Calculated properties

When the (010) triclinic Ge5Si11 surface (P1) (top layer Si, then Ge, Si, Si and Ge, from the bulk band edges) is calculated with r²SCAN, the electron affinity is 3.9 eV.

We ran HSE on the (101) tetragonal MgZrNi2Bi2 surface (I-42d) (top layer Ni, then MgBi, from the bulk band edges) and found that its electron affinity is 3.6 eV.

When the (0001) surface of Ba2SrWO6 (R-3) (ending in half a plane of Sr over Ba, from the bulk band edges) is calculated with HSE, the electron affinity is -0.4 eV.

When the (010) monoclinic Fe(SeO3)F surface (P2_1/c) (top layer F (out of O2F), then half a layer of Fe, Se, O, O2F, 2 O (out of O2F) and O, from the bulk band edges) is calculated with HSE, the electron affinity is 5.5 eV.

When the (10-11) huntite-type neodymium iron borate surface (top layer O, then O and B, from the bulk band edges) is calculated with HSE (remark: 4f levels left out), the electron affinity is 4.0 eV.

When the (0001) trigonal SrGeWO6 surface (P312) (top layer half a layer of Sr, then 3 O, from the bulk band edges) is calculated with HSE, the electron affinity is 1.6 eV.

We ran r²SCAN on a (011)-oriented surface of monoclinic PbTiO3 (lead(II) titanate) (P2_1/m) (top layer Pb, then O, from the bulk band edges) and found that its electron affinity is 2.4 eV.

We ran r2SCAN+rVV10 on the (010) monoclinic CsHg5Cl11 surface (C2/m) (top layer 2 Cl, then 2 Hg, from the bulk band edges) and found that its electron affinity is 4.5 eV.

We ran r2SCAN+U on the (110) cubic BaSrMnWO6 surface (F-43m) (top layer 2 O, then BaSrMnWO2, from the bulk band edges) and found that its electron affinity is 2.8 eV.

When the (20-1) monoclinic InSb2S4F surface (C2/m) (top layer 2 S, then Sb, from the bulk band edges) is calculated with r2SCAN+rVV10, the electron affinity is 4.4 eV.

We ran r²SCAN on the (10-110) rhombohedral ScInS2 surface (R-3m) (top layer S, then ScIn, from the bulk band edges) and found that its electron affinity is 3.8 eV.

When the (100) monoclinic Sr2Co(PO4)2 surface (P2_1/c) (top layer O, then Sr, from the bulk band edges) is calculated with HSE, the electron affinity is 1.1 eV.

We ran HSE on a (10-14)-oriented surface of rhombohedral CaCN2 (calcium carbodiimide) (R-3m) (top layer N, then CaC, from the bulk band edges) and found that its electron affinity is 1.4 eV.

We ran r²SCAN on the (001) tetragonal RbNaO surface (P4/nmm) (top layer Rb, then O, from the bulk band edges) (remark: The ionisation energy lies outside the usual range, so it may be wrong) and found that its electron affinity is -1.3 eV.

We ran HSE on the (100) tetragonal BaSr3Ti4O12 surface (P4/mmm) (top layer Ti4O8, then BaSr3O4, from the bulk band edges) and found that its electron affinity is 4.1 eV.

We ran r2SCAN+rVV10 on the (01-1) triclinic C24H24Cl6Cu2N4O8 surface (P-1) (top layer Cl, then HCl, Cl, half a layer of C2H2, CH2 and H, from the bulk band edges) and found that its electron affinity is 4.0 eV.